Calculated properties

HoMn6Sn6 (P6/mmm) was studied in r²SCAN, where its elastic constant C11 equals 121 GPa, its elastic constant C12 equals 22.7 GPa, its elastic constant C13 equals 33.7 GPa, its elastic constant C33 equals 173 GPa and its elastic constant C44 equals 46.5 GPa.

Within r²SCAN+U, triclinic BaFe(SeO4)2 (P-1, triclinic) is found to have an elastic constant C44 of 35.0 GPa, an elastic constant C55 of 31.0 GPa, an elastic constant C66 of 31.6 GPa, an elastic constant C14 of 13.9 GPa, an elastic constant C15 of -0.9 GPa and an elastic constant C16 of -1.2 GPa.

Within r²SCAN, monoclinic Zn2As2O7 (C2/c, monoclinic) is found to have an elastic constant C11 of 65.7 GPa, an elastic constant C12 of 41.7 GPa, an elastic constant C13 of 52.7 GPa, an elastic constant C22 of 174 GPa, an elastic constant C23 of 91.7 GPa and an elastic constant C33 of 177 GPa.

monoclinic Ca2MgSn3Te6 (C2/m, monoclinic) was studied in r²SCAN+rVV10, where its elastic constant C11 equals 102 GPa, its elastic constant C12 equals 14.7 GPa, its elastic constant C13 equals 17.8 GPa, its elastic constant C22 equals 73.6 GPa, its elastic constant C23 equals 39.4 GPa and its elastic constant C33 equals 73.0 GPa.

Within r²SCAN, tetragonal Pd9Sn2Te (P4/mmm, tetragonal) is found to have an elastic constant C11 of 206 GPa, an elastic constant C12 of 133 GPa, an elastic constant C13 of 130 GPa, an elastic constant C33 of 207 GPa, an elastic constant C44 of 46.1 GPa and an elastic constant C66 of 58.7 GPa.

Within r²SCAN, monoclinic Li6Ho(BO3)3 (P21/c, monoclinic) is found to have an elastic constant C44 of 51.5 GPa, an elastic constant C55 of 33.8 GPa, an elastic constant C66 of 50.8 GPa, an elastic constant C15 of 14.2 GPa, an elastic constant C25 of -4.8 GPa and an elastic constant C35 of 2.7 GPa.

Within r²SCAN, Ca2Bi2O2S3 (C2/m) is found to have an elastic constant C46 of 5.1 GPa.

Within r²SCAN+rVV10, C22H24N4O4Zn (P-1) is found to have an elastic constant C24 of -5.5 GPa, an elastic constant C25 of -9.3 GPa, an elastic constant C26 of 5.5 GPa, an elastic constant C34 of -7.8 GPa, an elastic constant C35 of -6.0 GPa and an elastic constant C36 of 11.7 GPa.

Within r²SCAN, monoclinic CaLaC4 (C2/m, monoclinic) is found to have an elastic constant C46 of 17.0 GPa.

Within r²SCAN+U, monoclinic CaLaAgFeO6 (Pc, monoclinic) is found to have an elastic constant C46 of -2.1 GPa.

Within r²SCAN, orthorhombic YIrAl2 (Cmcm, orthorhombic) is found to have an elastic constant C44 of 56.3 GPa, an elastic constant C55 of 90.3 GPa and an elastic constant C66 of 31.4 GPa.

tetragonal Ba2Au3Sn4Bi (P-4m2, tetragonal) was studied in r²SCAN, where its elastic constant C11 equals 74.6 GPa, its elastic constant C12 equals 49.6 GPa, its elastic constant C13 equals 50.2 GPa, its elastic constant C33 equals 85.7 GPa and its elastic constant C66 equals 18.5 GPa.